First-principles data

Q: What does HSE06 hybrid DFT give for the (La_Al + Y_Al) complex in corundum (aluminum(III) oxide) (charge +2, spin 1, about C1 symmetry)?
A: The total net spin on aluminum atoms is -0.03 electrons, the total net spin on lanthanum atoms is 0.05 electrons, the total net spin on oxygen atoms is 1.99 electrons and the total net spin on yttrium atoms is -0.01 electrons.